Calculated properties

crystal  case  functional  remark  result
aminated monoclinic HfO2(001) slab with 3.8 NH2 and 3.8 OH per nm², both in bridge sites  O atom (bonded to H and O, and to Hf of the surface) of intact adsorbed H2O2, surface coverage 0.95 nm⁻²  r2SCAN+rVV10  the surface is metastable, as it has a lower form  bond length O-H 0.98 Å; bond length O-O 1.47 Å; bond length O-Hf (to the surface) 2.42 Å; height above the adsorbate-free surface's top heavy atom 1.0 Å
amorphous SiO2 with 4.1 F per nm²  O atom (bonded to H and P; donating an H bond to O) of intact adsorbed BuPO3H2, coverage 0.69 per nm²  r2SCAN+rVV10  one small patch, and a learned potential made the glass; the surface is metastable, as it has a lower form  bond length O-H 1.00 Å; bond length O-P 1.56 Å; hydrogen-bond length from H to its acceptor (donated to O) 1.74 Å; height above the adsorbate-free surface's top heavy atom -2.7 Å
hydroxylated (0001) surface of wurtzite ZnO with 5.6 bridging OH groups per nm²  surface O atom (bonded to H and 2 Zn; donating an H bond to O; 0.1 Å above the adsorbate-free surface's top heavy atom) beside the adsorbed product of the step O-Ga(NMe2)2* + H2O → O-Ga(NMe2)(OH)* + HNMe2 (earlier: Ga(NMe2)3 monomer binds at O-H and loses NMe2 as HNMe2), surface coverage 0.92 nm⁻²  r2SCAN+rVV10  the slab has an unscreened polarization field; the product may have lower forms  bond length O-H 0.98 Å; bond length O-Zn 2.02 Å; hydrogen-bond length from H to its acceptor (donated to O) 1.90 Å